Calculated properties

formula  symmetry  system  theory  remark  result
bcc Mo Σ3(111)[1-10] symmetric tilt grain boundary with interstitial H  -  one H atom per 0.17 nm² of boundary, pulled along its normal at 0 K with the lateral lattice held, 30-site bicrystal 4.5 Å across at its narrowest with boundaries 14 Å apart  r2SCAN  not checked against measurements; usually a few % past an instability  ideal strength in tension, taken as the highest normal stress 32.8 GPa
aluminum nitride  P63mc  ordered alloy with Y substituting for 1 of 4 Al atoms, wurtzite structure, neutral Al3YN4 cell of symmetry P3m1, Y fills whole (0001) planes, in tension along [0001], other stresses relaxed  r2SCAN  not checked against measurements; earlier instabilities weren't tested  ideal tensile strength σ_ideal at the first Cauchy stress maximum 31.7 GPa; engineering tensile strain at peak stress 15 %; relative change in theoretical tensile strength σ_th vs. the pure host -25.8 %
GaN  P63mc  ordered alloy with In on 1 of 4 Ga sites, wurtzite structure, neutral Ga3InN4 cell of symmetry P3m1, In fills whole (0001) planes, in tension along [0001], other stresses relaxed  RPBE  not checked against measurements; earlier instabilities weren't tested  ideal tensile strength σ_ideal at the first Cauchy stress maximum 24.2 GPa; engineering tensile strain at peak stress 13.2 %; relative change in theoretical tensile strength σ_th vs. the pure host -7.4 %
InP  F-43m  in tension along [210], other stresses relaxed  PBEsol  the same calculation in r2SCAN missed its lab check  ideal tensile strength σ_ideal at the first Cauchy stress maximum 11.3 GPa
molybdenum phosphide  P-6m2  WC-type structure, in tension along [10-10], other stresses relaxed  PBEsol  the same calculation in r2SCAN missed its lab check  ideal tensile strength σ_ideal at the first Cauchy stress maximum 31.3 GPa